DFT results

At the HSE06 (partly with r2SCAN force constants) + T-matrix and Boltzmann transport level, an antimony atom occupying an indium lattice site in cubic indium monophosphide (F-43m, cubic) (q = +2, n$_{def}$ = 1 × 10²⁰ cm⁻³, no scattering by free carriers) (remark: the same calculation in r2SCAN missed its lab check on dopants that give free carriers; the defect's scattering is probably a little low) shows a lattice contribution to thermal conductivity at 300 K including boundary scattering with L$_b$ = 20 nm of 4.21 W/mK, a lattice contribution to thermal conductivity at 300 K including boundary scattering with L$_b$ = 100 nm of 10.5 W/mK and a lattice contribution to thermal conductivity at 300 K including boundary scattering with L$_b$ = 1000 nm of 25.3 W/mK.

At the HSE06 (partly with r2SCAN force constants) + T-matrix and Boltzmann transport level, a tungsten interstitial defect in 4H-carborundum (4H structure, charge-neutral defects, mean over crystallographic directions) (remark: the same calculation in r2SCAN missed its lab check; from a small supercell, whose images affect the defect strongly) shows a κ$_{lat}$(300 K) at a defect concentration of 1×10¹⁷ cm⁻³ of 463 W/mK, a κ$_{ph}$ (T = 300 K, n$_{def}$ = 1 × 10¹⁸ cm⁻³) of 411 W/mK, a phonon thermal conductivity at 300 K and a defect density of 1 × 10¹⁹ cm⁻³ of 268 W/mK and a phononic thermal conductivity at 300 K with 1 × 10²⁰ defects per cubic centimeter of 105 W/mK.

At the PBEsol (partly with r2SCAN force constants) + T-matrix and Boltzmann transport level, a substitutional oxygen impurity in elemental silicon-I (uncharged, O shifted off its lattice site, akin to an interstitial next to a vacancy, 1E20 defects per cm³) (remark: the same calculation in r2SCAN missed its lab check; from a small supercell, whose images affect the defect strongly) shows a κ$_L$ (300 K, defect mass perturbation only) of 124 W/mK and a lattice thermal conductivity at 300 K with defect scattering from force-constant changes only of 40.2 W/mK.

According to HSE06 (partly with r2SCAN force constants) + T-matrix and Boltzmann transport, interstitial H in alpha-Al2O3 (R-3c) (charge -1, no free-carrier scattering, 1e20 defects/cm³, averaged over directions) (remark: the same calculation in r2SCAN missed its lab check on dopants that give free carriers; the defect's scattering is probably a little low) has a lattice contribution to thermal conductivity at 300 K including boundary scattering with L$_b$ = 20 nm of 11.2 W/mK, a lattice contribution to thermal conductivity at 300 K including boundary scattering with L$_b$ = 100 nm of 18.3 W/mK and a lattice contribution to thermal conductivity at 300 K including boundary scattering with L$_b$ = 1000 nm of 27.0 W/mK.

According to r2SCAN + T-matrix and Boltzmann transport, a silicon atom occupying an indium lattice site in c-indium sesquioxide (In(S$_6$) site, q = +1, without phonon-carrier scattering, n$_{def}$ = 1e20 cm⁻³) (remark: this method missed its lab check on dopants that give free carriers; the defect's scattering is probably a little low) has a lattice contribution to thermal conductivity at 300 K including boundary scattering with L$_b$ = 20 nm of 3.53 W/mK, a lattice contribution to thermal conductivity at 300 K including boundary scattering with L$_b$ = 100 nm of 5.85 W/mK and a lattice contribution to thermal conductivity at 300 K including boundary scattering with L$_b$ = 1000 nm of 9.85 W/mK.

According to r2SCAN + T-matrix and Boltzmann transport, Au on Ge's site in zinc-blende GeSi (F-43m) (ordered model, charge -1, no free-carrier scattering) (remark: this method missed its lab check on dopants that give free carriers; rough, as it's largely extrapolated to long waves; rough, as its electronic state depends on the k-points; the real, disordered material conducts heat much less well; sensitive to a small gap between the defect's levels) has a lattice thermal conductivity κ$_L$ (300 K, 1e21 defects/cm³) of 7.98 W/mK.

At the r2SCAN + T-matrix and Boltzmann transport level, a tin atom occupying a germanium lattice site in rutile germanium oxide (isotropic average, with 1e20 neutral defects per cm³) (remark: this method missed its lab check) shows a κ$_L$ (300 K, defect mass perturbation only) of 49.2 W/mK and a lattice thermal conductivity at 300 K with defect scattering from force-constant changes only of 49.9 W/mK.

At the r2SCAN + T-matrix and Boltzmann transport level, an aluminum interstitial defect in cubic diamond (carbon) (net charge +2, 1 unpaired e⁻, 1E20 defects/cc, free-carrier scattering omitted) (remark: this method missed its lab check on dopants that give free carriers; leaves out scattering by the defect's spin or reorientation) shows a lattice contribution to thermal conductivity at 300 K including boundary scattering with L$_b$ = 20 nm of 55.2 W/mK, a lattice contribution to thermal conductivity at 300 K including boundary scattering with L$_b$ = 100 nm of 126 W/mK and a lattice contribution to thermal conductivity at 300 K including boundary scattering with L$_b$ = 1000 nm of 233 W/mK.

According to r2SCAN + T-matrix and Boltzmann transport, a beryllium atom occupying an indium lattice site in ZnInGaO$_4$ (IGZO) (R3m, rhombohedral) (1×10²⁰ cm⁻³ of off-center beryllium in the -1 charge state, ordered host model, no scattering by free electrons or holes, mean over crystal directions) (remark: this method missed its lab check on dopants that give free carriers; the defect's scattering is probably a little low; the real, disordered material conducts heat much less well) has a lattice thermal conductivity at 300 K with defect scattering from force-constant changes only of 19.9 W/mK.

According to r2SCAN + T-matrix and Boltzmann transport, an yttrium atom occupying a gallium lattice site in zinc-blende gallium monophosphide (neutral charge state, defect density 1×10²⁰ cm⁻³) (remark: this method missed its lab check) has a lattice contribution to thermal conductivity at 300 K including boundary scattering with L$_b$ = 20 nm of 6.02 W/mK, a lattice contribution to thermal conductivity at 300 K including boundary scattering with L$_b$ = 100 nm of 12.0 W/mK and a lattice contribution to thermal conductivity at 300 K including boundary scattering with L$_b$ = 1000 nm of 19.8 W/mK.

At the HSE06 (partly with r2SCAN force constants) + T-matrix and Boltzmann transport level, Cl on N's site in wurtzite GaN (P63mc) (charge +2, no free-carrier scattering, 1e20 defects/cm³, averaged over directions) (remark: the same calculation in r2SCAN missed its lab check on dopants that give free carriers; the defect's scattering is probably a little low) shows a lattice thermal conductivity at 300 K with defect scattering from force-constant changes only of 129 W/mK.

At the HSE06 (partly with r2SCAN force constants) + T-matrix and Boltzmann transport level, a chlorine atom occupying an oxygen lattice site in rock-salt magnesium monoxide (defect charge +1, carrier-phonon scattering not included) (remark: the same calculation in r2SCAN missed its lab check on dopants that give free carriers; the defect's scattering is probably a little low) shows a κ$_{lat}$(300 K) at a defect concentration of 1×10¹⁷ cm⁻³ of 54.8 W/mK, a κ$_{ph}$ (T = 300 K, n$_{def}$ = 1 × 10¹⁸ cm⁻³) of 54.7 W/mK, a phonon thermal conductivity at 300 K and a defect density of 1 × 10¹⁹ cm⁻³ of 53.2 W/mK, a phononic thermal conductivity at 300 K with 1 × 10²⁰ defects per cubic centimeter of 44.3 W/mK and a lattice thermal conductivity κ$_L$ (300 K, 1e21 defects/cm³) of 26.4 W/mK.

According to r2SCAN + T-matrix and Boltzmann transport, a vacancy on N's site in β-Si3N4 (P63/m) (2c (on the threefold axis) N site, charge +1, no free-carrier scattering, 1e20 defects/cm³) (remark: this method missed its lab check on dopants that give free carriers; the defect's scattering is probably a little low; this method makes the pure crystal's conductivity far too high; a lower structure may have been missed; this charge state may not be the stable one) has a 300 K lattice thermal conductivity k$_{⊥c}$ of 75.8 W/mK and a κ$_{ph}$(300 K) along c of 164 W/mK.

At the PBEsol (partly with r2SCAN force constants) + T-matrix and Boltzmann transport level, a hafnium atom occupying a tin lattice site in cassiterite (tin(IV) oxide) (neutral charge state, defect density 1×10²⁰ cm⁻³) (remark: the same calculation in r2SCAN missed its lab check) shows a 300 K lattice thermal conductivity k$_{⊥c}$ of 27.6 W/mK and a κ$_{ph}$(300 K) along c of 40.0 W/mK.

At the r2SCAN + T-matrix and Boltzmann transport level, an arsenic atom occupying a hafnium lattice site in monoclinic hafnium dioxide (charge state -1, free-carrier scattering neglected, defect concentration 1×10²⁰ cm⁻³, lattice parameters a < b < c) (remark: this method missed its lab check on dopants that give free carriers; the defect's scattering is probably a little low; the host's anharmonic force constants fit less well than usual) shows a lattice thermal conductivity κ$_{lat}$ in the [100] direction at 300 K of 11.8 W/mK, a lattice thermal conductivity along the b axis at 300 K of 13.1 W/mK and a lattice thermal conductivity perpendicular to the ab plane at 300 K of 10.1 W/mK.

At the HSE06 (partly with r2SCAN force constants) + T-matrix and Boltzmann transport level, a magnesium interstitial defect in zinc-blende gallium monoarsenide (F-43m, cubic) (q = +2, n$_{def}$ = 1 × 10²⁰ cm⁻³, no scattering by free carriers) (remark: the same calculation in r2SCAN missed its lab check on dopants that give free carriers; the defect's scattering is probably a little low) shows a lattice contribution to thermal conductivity at 300 K including boundary scattering with L$_b$ = 20 nm of 5.53 W/mK, a lattice contribution to thermal conductivity at 300 K including boundary scattering with L$_b$ = 100 nm of 11.3 W/mK and a lattice contribution to thermal conductivity at 300 K including boundary scattering with L$_b$ = 1000 nm of 21.7 W/mK.

According to PBEsol (partly with r2SCAN force constants) + T-matrix and Boltzmann transport, a strontium atom occupying an aluminum lattice site in wurtzite aluminium nitride (charge state -1, free-carrier scattering neglected, directionally averaged) (remark: the same calculation in r2SCAN missed its lab check on dopants that give free carriers; the defect's scattering is probably a little low) has a κ$_{lat}$(300 K) at a defect concentration of 1×10¹⁷ cm⁻³ of 310 W/mK, a κ$_{ph}$ (T = 300 K, n$_{def}$ = 1 × 10¹⁸ cm⁻³) of 292 W/mK, a phonon thermal conductivity at 300 K and a defect density of 1 × 10¹⁹ cm⁻³ of 228 W/mK, a phononic thermal conductivity at 300 K with 1 × 10²⁰ defects per cubic centimeter of 106 W/mK and a lattice thermal conductivity κ$_L$ (300 K, 1e21 defects/cm³) of 30.0 W/mK.

According to r2SCAN + T-matrix and Boltzmann transport, a nitrogen atom occupying an oxygen lattice site in monoclinic zirconium oxide (O_3c site, defect charge -1, scattering by carriers omitted, directional average) (remark: this method missed its lab check on dopants that give free carriers; the defect's scattering is probably a little low; the host's anharmonic force constants fit less well than usual) has a κ$_{lat}$(300 K) at a defect concentration of 1×10¹⁷ cm⁻³ of 10.8 W/mK, a κ$_{ph}$ (T = 300 K, n$_{def}$ = 1 × 10¹⁸ cm⁻³) of 10.8 W/mK, a phonon thermal conductivity at 300 K and a defect density of 1 × 10¹⁹ cm⁻³ of 10.7 W/mK, a phononic thermal conductivity at 300 K with 1 × 10²⁰ defects per cubic centimeter of 10.6 W/mK and a lattice thermal conductivity κ$_L$ (300 K, 1e21 defects/cm³) of 9.16 W/mK.

At the HSE06 (partly with r2SCAN force constants) + T-matrix and Boltzmann transport level, a cobalt atom occupying a boron lattice site in zinc-blende boron monoarsenide (1 × 10^20 defects per cm^3, each with charge -1 and 3 unpaired electrons, no phonon scattering by free carriers) (remark: the same calculation in r2SCAN missed its lab check on dopants that give free carriers; leaves out scattering by the defect's spin or reorientation; from a small supercell, whose images affect the defect strongly) shows a κ$_L$ (300 K, defect mass perturbation only) of 324 W/mK and a lattice thermal conductivity at 300 K with defect scattering from force-constant changes only of 193 W/mK.

At the HSE06 (partly with r2SCAN force constants) + T-matrix and Boltzmann transport level, an arsenic atom occupying a phosphorus lattice site in zinc-blende boron monophosphide (F-43m, cubic) (neutral charge state, defect density 1×10²⁰ cm⁻³) (remark: the same calculation in r2SCAN missed its lab check) shows a lattice contribution to thermal conductivity at 300 K including boundary scattering with L$_b$ = 20 nm of 28.8 W/mK, a lattice contribution to thermal conductivity at 300 K including boundary scattering with L$_b$ = 100 nm of 66.6 W/mK and a lattice contribution to thermal conductivity at 300 K including boundary scattering with L$_b$ = 1000 nm of 121 W/mK.

At the HSE06 (partly with r2SCAN force constants) + T-matrix and Boltzmann transport level, a carbon atom occupying a beryllium lattice site in alpha-beryllium monoxide (q = -4, C relaxed off-site to a vacancy–interstitial-like geometry, no electron–phonon scattering, defect density 1e20 cm⁻³, isotropic average) (remark: the same calculation in r2SCAN missed its lab check on dopants that give free carriers; the defect's scattering is probably a little low) shows a lattice contribution to thermal conductivity at 300 K including boundary scattering with L$_b$ = 20 nm of 31.7 W/mK, a lattice contribution to thermal conductivity at 300 K including boundary scattering with L$_b$ = 100 nm of 52.3 W/mK and a lattice contribution to thermal conductivity at 300 K including boundary scattering with L$_b$ = 1000 nm of 72.7 W/mK.

At the PBEsol (partly with r2SCAN force constants) + T-matrix and Boltzmann transport level, a silicon atom occupying a nitrogen lattice site in zinc-blende boron nitride (q = -1, n$_{def}$ = 1 × 10²⁰ cm⁻³, no scattering by free carriers) (remark: the same calculation in r2SCAN missed its lab check on dopants that give free carriers) shows a κ$_L$ (300 K, defect mass perturbation only) of 619 W/mK.

At the HSE06 (partly with r2SCAN force constants) + T-matrix and Boltzmann transport level, Ti on Zn's site in wurtzite ZnO (P63mc) (charge +2, no free-carrier scattering, 1e20 defects/cm³, averaged over directions) (remark: the same calculation in r2SCAN missed its lab check on dopants that give free carriers; the defect's scattering is probably a little low) shows a lattice thermal conductivity at 300 K with defect scattering from force-constant changes only of 41.4 W/mK.